Computed values

Calculations on barium calcium zirconium oxide (BaCa₂Zr₂O₇) in Imm2 with DFT-r2SCAN yield a Ba 5p electron count per atom (filled states) of 5.9, a mean energy of the filled barium 5p states measured from the valence band edge of -11.05 eV, a Zr 4d electron count per atom (filled states) of 1.8, a mean energy of the filled zirconium 4d states measured from the valence band edge of -2.89 eV, an O 2p electron count per atom (filled states) of 5.1 and a mean energy of the filled oxygen 2p states measured from the valence band edge of -2.05 eV.
Calculations on the Ta-Nb-Mn compound Ta₃NbMn₂ in P4/mmm with DFT-r2SCAN yield a ρλ product along the least favorable axis of 23.9 ×10⁻¹⁶ Ω m².